An In atom (bonded to 5 O at 2.03 to 2.20 Å; 4.3 Å from the defect's centre; 1.4 Å into the amorphous InGaZnO4 from the interface) at an O vacancy with added H (charge +3; 0.3 Å into the amorphous InGaZnO4 from the interface) in a stack of amorphous SiO2 on amorphous InGaZnO4 (model 2) was studied in PBEsol ΔSCF on HSE06 geometries (remark: atoms' shifts narrowly missed their lab check; one small model of the interface; includes a wider rearrangement of the stack; atoms move off their sites; the passivant doesn't stay bonded at the defect; a final state kept from drawing electrons into an empty level), where its EB(In 3d, with defect) − EB(In 3d, same atom without defect) equals 0.82 eV, its initial-state component of the In 3d CLS vs. the same atom in the defect-free cell equals 0.91 eV and its final-state contribution to the In 3d core-level shift relative to the same atom without the defect equals -0.09 eV. An O atom (bonded to 1 Si at 1.64 Å and 2 W at 2.07 to 2.20 Å; 2.5 Å from the defect's centre; 1.6 Å into the amorphous SiO2 from the electrode's outer plane) at a W vacancy (in the electrode's outer plane) in a stack of amorphous SiO2 between W(110) electrodes with 1.8 more O per nm² was studied in LAK ΔSCF on r²SCAN geometries (remark: atoms' shifts narrowly missed their lab check; one small model of the interface; the stack has a lower, rebuilt form), where its EB(O 1s, with defect) − EB(O 1s, same atom without defect) equals -0.40 eV. An O atom (bonded to 3 Ga; 3.00 Å from the defect) at an O vacancy holding one H (charge +1; as H on metal; the missing O was bonded to 2 Ga and 1 Zn; nearest metals Ga at 1.7 Å, Zn at 1.8 Å, Ga at 3.0 Å, Zn at 3.3 Å and Ga at 3.5 Å) in non-crystalline Ga-Zn oxide of metal composition Ga:Zn = 2:1 was studied in LAK on r²SCAN geometries (remark: such values missed their lab check; a learned potential made the glass), where its C_Q(¹⁷O) equals 4.05 MHz. Within DD-PBE0 on HSE06 geometries, a vacancy on the gallium sublattice adjacent to beryllium incorporated on the gallium sublattice (VGa–BeGa) in β-Ga₂O₃ (No. 12) (charge -1, spin 1/2, on the Ga site with 4 O at a mean 1.84 Å and the Ga site with 6 O at a mean 2.00 Å, about C1 symmetry, nucleus: Ga with 4 O at 1.81 to 1.85 Å, 4.07 Å from the atom with the most spin) (remark: this charge is never the stable one; the ground state is unsure; the isotropic part lacks core polarization) is found to have a gallium-69 contact hyperfine constant of 4.47 MHz and an anisotropic part (A∥ − a_iso)/2 of the ⁶⁹Ga hyperfine interaction of 0.84 MHz.